Simulation summary

With r2SCAN+rVV10, we obtain for C5H9NS2 (P-1) a shear modulus G of 5.3 GPa, a Young modulus of 13.7 GPa, a lateral contraction ratio ν of 0.30, a density of 1.42 g/cc, a bulk modulus of 10.7 GPa and a universal elastic anisotropy (A_U) of 2.4.
Calculations on tetragonal RbCrF3 perovskite (I4/mcm) with r2SCAN+U yield a calculated minimum direct energy gap of 2.20 eV.
Calculations on LaBiCu2O2S2 (P4mm) with hybrid DFT (HSE06) yield a calculated electronic band gap of 1.42 eV.
Calculations on cubic MoF6 (Im-3m) with r2SCAN+rVV10 yield a Mo-site V_zz of 0.00 ×10²¹ V/m², a F-site V_zz of 3.70 ×10²¹ V/m² and a fluorine electric field gradient (EFG) asymmetry parameter of 0.00.